First-principles data

When a neutral Cl-on-Se antisite defect in C3Se2Cl4 [P21/m, no. 11] (36 atoms per supercell) is calculated with r2SCAN-L, the total spin moment per cell is 1 Bohr magnetons and the maximum site-projected spin moment is 0.247 Bohr magnetons.

We ran DFT-PBEsol on a (11-20) slab of Zr4GeC2As (approx. thickness 8 Å, Hf instead of the outermost Zr) and found that its mean density of states in a window of roughly ±0.2 eV centred on EF is 0.418 states/eV per atom.

When a Hf-on-Zr substitution in ZrTe3 (zirconium telluride) [P21/m, no. 11] (1 of 8 replaced) is calculated with vdW-DF2 (remark: doubtful), the mean density of states in a window of roughly ±0.4 eV centred on EF is 0.304 states/eV per atom.

When a neutral O interstitial in YAl6 [P4/nbm] (28-atom cell) is calculated with GAM, the mean density of states in a window of roughly ±0.4 eV centred on EF is 0.303 states/eV per atom.

We ran DFT-PBEsol on intermetallic AgSn2Bi [P21/m, no. 11] and found that its mean density of states in a window of roughly ±0.2 eV centred on EF is 0.461 states/eV per atom, its VRH shear modulus G is 9.37 GPa, its Young's modulus (Voigt–Reuss–Hill average) is 26.78 GPa, its Poisson's ratio νH in the Hill approximation is 0.430, its aggregate compressional wave velocity VP is 2.875 km/s and its S-wave velocity of the polycrystalline material is 1.009 km/s.

When a neutral vacant O site (3-fold site) in ScBiRu2O6 (scandium bismuth ruthenium oxide) [R3, no. 146] (pure-element reservoirs, 30-atom supercell) is calculated with BEEF-vdW (remark: doubtful: it includes the strain energy of another functional's geometry), the formation energy E_f is 3.16 eV.

When a Si-on-Ge substitution in Ge3P4 [P-43m, no. 215] (1 of 24 replaced) is calculated with DD-RSH-CAM, the theoretical largest energy gap near the Fermi level is 0.738 eV and the theoretical E_gap (HOMO-LUMO) is 0.738 eV.

When the (110) surface of CrMn2Si [P4/mmm] (5.9 Å film) is calculated with WC (remark: doubtful), the mean density of states in a window of roughly ±0.2 eV centred on EF is 0.829 states/eV per atom, the near-EF spin polarization is -61.91 % and the maximum site-projected spin moment is 1.887 Bohr magnetons.

When a Cd-on-In substitution (site 2 of 4) in ordered In0.8Al0.2P0.2Sb0.8 [Cm, no. 8] (1 of 12 replaced) is calculated with DFT (LDA) (remark: doubtful: it includes the strain energy of another functional's geometry), the energy of substitution is 0.41 eV.

When the (110) ordered W0.5Mo0.5Ge2 surface [P4/mmm, no. 123] (4.7 Å slab) is calculated with DFT-r2SCAN, the mean density of states in a window of roughly ±0.2 eV centred on EF is 0.637 states/eV per atom.

When InSO3H [P-1, no. 2] is calculated with DFT-r2SCAN, the enthalpy of formation is -1.08 eV per atom.

When the (110) intermetallic Hf3RuCu2 surface [P4/mmm, no. 123] (9.1 Å slab) is calculated with optB88-vdW, the mean density of states in a window of roughly ±0.2 eV centred on EF is 0.811 states/eV per atom.